DFT results

When In2Al5GaO12 (P1, triclinic) is calculated with PBE, the enthalpy of mixing ΔH_mix from the Cm end members InGa3O6 and InAl3O6 is -1.558 meV atom⁻¹.